Computed values

1. Mg2 S1 Se5 Zn4 in #156: PW91 electron band mass 0.14 mₑ
2. NaCuH2S2 in Pccm, -1% biaxial strain in the (010) plane: DFT-PBE electron band mass 0.34 mₑ
3. ordered CdS0.25Se0.75 in #8, +2% uniaxial strain along [010]: DFT-PBEsol electron band mass 0.07 mₑ
4. AuAsSSe in R3m, at 3 GPa: DFT-PBEsol electron band mass 0.21 mₑ
5. silicon (Si) in #217, at 1.5 GPa: GLLB-SC electron band mass 0.51 mₑ [measured: Si (phase not stated) at ambient pressure: electron mass = 0.19 m_e (lowest value of the anisotropic mass)]
6. AlNbO4 in P-4m2: DFT-PBE (remark: doubtful) electron band mass 0.72 mₑ
7. ordered Hf0.75Zr0.25O2 in #121: DFT-PBE electron band mass 0.88 mₑ
8. ordered Hf0.25Zr0.5Ti0.25O2 in #21, -3% uniaxial strain along [100]: revTPSS electron band mass 0.87 mₑ
9. Ba1 O6 Pb1 Zr2 in #25, +3% biaxial strain in the (001) plane: PBE+SOC (remark: doubtful) electron band mass 0.82 mₑ
10. ordered Sn0.25Si0.5Ge0.25O2 in #2: DFT (LDA) electron band mass 0.33 mₑ
11. AlB3N4 in Pmm2, at 4.5 GPa: GLLB-SC (remark: doubtful) electron band mass 0.77 mₑ
12. Li2TiMoO6 in R3: DFT-PBEsol (remark: doubtful) electron band mass 1.56 mₑ
13. Fe1 H1 O2 in #2, at 4 GPa: revTPSS (remark: doubtful) electron band mass 6.10 mₑ
14. Ge1 O6 Zr2 in #71, on the lattice of HfZr2O6: DFT (LDA) electron band mass 0.51 mₑ
15. Cu2 In1 O4 Sc1 in #12: DFT (LDA) electron band mass 0.49 mₑ
16. wurtzite tin carbide: DFT-PBE electron band mass 0.08 mₑ
17. orthorhombic magnesium silicon nitride in #33, +2.25% shear strain between [010] and [001]: DFT (LDA) electron band mass 0.38 mₑ
18. Ga3AlN4 in P3m1: GLLB-SC electron band mass 0.22 mₑ
19. ordered Cd0.2Zn0.8Se in #119, -1% biaxial strain in the (100) plane: PBE+D3 electron band mass 0.09 mₑ
20. Ga2 S2 Te1 in #109: DFT-PBEsol electron band mass 0.37 mₑ
21. B3 Ba3 Ca1 F3 Mg2 O9 in #146: DFT-PBE electron band mass 0.51 mₑ
22. Ga5AlP6 in Cm: DFT-PBE (remark: doubtful) electron band mass 0.16 mₑ
23. Ge3 Pb1 Se4 in #6, +1.5% biaxial strain in the (001) plane: rev-vdW-DF2 (remark: doubtful) electron band mass 0.30 mₑ
24. ordered InGa0.5Al0.5O3 in #8, -3.6% biaxial strain in the (100) plane, other dimensions held: DFT (LDA) electron band mass 0.25 mₑ
25. YSc2InN4 in P2/m: r²SCAN+D3(BJ) electron band mass 0.33 mₑ
26. titanium orthosilicate (TiSiO4) in #65: DFT (LDA) electron band mass 0.81 mₑ
27. Ba2 O9 Sn3 Sr1 in #123: vdW-DF-cx electron band mass 0.15 mₑ
28. Be2 Cl1 In1 N2 in #187: DFT-PBEsol electron band mass 0.25 mₑ
29. ordered Ge0.5Si0.5O2 in #69, at 8 GPa: GLLB-SC electron band mass 0.63 mₑ
30. F2 Lu1 Se2 Y1 in #166, +1.6% biaxial strain in the (0001) plane, other dimensions held: r²SCAN+D3(BJ) electron band mass 0.53 mₑ
31. cesium lead iodide (CsPbI3) in #140, +3.6% uniaxial strain along [100]: DFT-PBEsol electron band mass 0.17 mₑ
32. PbSnCSe in R3m: DFT (LDA) electron band mass 0.32 mₑ